## TiN
PBE results
unit-cell parameter a: 4.247 angstrom
theoretical density: 5.366 g/cm3
mean distance to the closest neighbouring atom: 2.123 angstrom
min. internuclear distance: 2.123 angstrom
measured: a = 4.24 Å, density 5.44 g/cm³ (cubic, theoretical density)

## tetragonal Ba2ZrRuO6 [P4/mmm, No. 123], Cs-on-Ba substitution, substitution level 1/8
r²SCAN results
unit-cell parameter a: 4.134 angstrom
unit-cell parameter c: 8.187 angstrom
average distance from the dopant site to its 12 nearest neighbors: 3.004 angstrom
ΔV/V (per-atom volumes): 0.547 %

## WMoS2Se2 [Pm]
PBE+D3(BJ) results
unit-cell parameter a: 5.576 angstrom
b-axis length: 3.219 angstrom
unit-cell parameter c: 6.431 angstrom
theoretical density: 7.542 g/cm3
mean distance to the closest neighbouring atom: 2.445 angstrom
lattice parameter β (conventional cell): 106.8 degrees

## hR6-CaSi2, Al-on-Si substitution (site 1 of 2), x_Al = 6.25%
PBEsol results
unit-cell parameter a: 3.886 angstrom
unit-cell parameter c: 29.72 angstrom
average distance from the dopant site to its 3 nearest neighbors: 2.395 angstrom
ΔV/V (per-atom volumes): 1.274 %

## rutile RhO2, In-on-Rh substitution, substitution level 1/8
r²SCAN results
unit-cell parameter a: 4.531 angstrom
unit-cell parameter c: 3.128 angstrom
average distance from the dopant site to its 6 nearest neighbors: 2.084 angstrom
ΔV/V (per-atom volumes): 3.086 %

## CuPt-ordered Ga2PAs [R3m]
PBE results
unit-cell parameter a: 3.977 angstrom
unit-cell parameter c: 19.49 angstrom

## orthorhombic VNbO4 [Imm2, No. 44]
PBEsol results
unit-cell parameter a: 3.946 angstrom
b-axis length: 6.147 angstrom
unit-cell parameter c: 8.672 angstrom
theoretical density: 3.282 g/cm3
mean distance to the closest neighbouring atom: 1.857 angstrom
min. internuclear distance: 1.809 angstrom

## trigonal Sn5SiGe6 [P31m, No. 157]
r²SCAN results
unit-cell parameter a: 7.360 angstrom
unit-cell parameter c: 7.001 angstrom

## rhombohedral MgHgSe2 [R3m, No. 160], As-on-Se substitution (next to 1 Hg and 3 Mg), x_As = 7.14%
PBE results
unit-cell parameter a: 4.336 angstrom
unit-cell parameter c: 21.19 angstrom
average distance from the dopant site to its 4 nearest neighbors: 2.583 angstrom
ΔV/V (per-atom volumes): -0.119 %

## trigonal Ge3Si [P3m1, No. 156], As-on-Si substitution (site 2 of 2), substitution level 1/8
PBEsol results
unit-cell parameter a: 3.979 angstrom
unit-cell parameter c: 13.03 angstrom
average distance from the dopant site to its 4 nearest neighbors: 2.510 angstrom
ΔV/V (per-atom volumes): 0.719 %

## GeSi5C5Sn [P3m1], B substituting for C (site 2 of 5), 5% B
PBE results
unit-cell parameter a: 3.257 angstrom
unit-cell parameter c: 16.82 angstrom
average distance from the dopant site to its 4 nearest neighbors: 2.050 angstrom
ΔV/V (per-atom volumes): 0.719 %

## ZrNbCN [R3m], B substituting for C, 14.3% B
PBEsol results
unit-cell parameter a: 3.192 angstrom
unit-cell parameter c: 15.72 angstrom
average distance from the dopant site to its 6 nearest neighbors: 2.270 angstrom
ΔV/V (per-atom volumes): 0.688 %

## tetragonal LaSi2NbO8 [I-4m2, No. 119]
PBEsol results
unit-cell parameter a: 6.874 angstrom
unit-cell parameter c: 5.986 angstrom
theoretical density: 4.883 g/cm3
mean distance to the closest neighbouring atom: 1.745 angstrom
min. internuclear distance: 1.634 angstrom

## trigonal ScYAlN3 [P3m1, No. 156], Cd-on-Y substitution, substitution level 1/4
LDA results
unit-cell parameter a: 3.130 angstrom
unit-cell parameter c: 7.698 angstrom
average distance from the dopant site to its 6 nearest neighbors: 2.373 angstrom
ΔV/V (per-atom volumes): -1.087 %

## NaLiTaNbO6 [R3]
PBE results
unit-cell parameter a: 5.391 angstrom
unit-cell parameter c: 13.93 angstrom

## GeI2 [R-3m]
rVV10 results
unit-cell parameter a: 4.288 angstrom
unit-cell parameter c: 20.78 angstrom
theoretical density: 4.915 g/cm3
mean distance to the closest neighbouring atom: 3.056 angstrom
Ge–neighbour distance averaged over the 6 closest atoms: 3.056 angstrom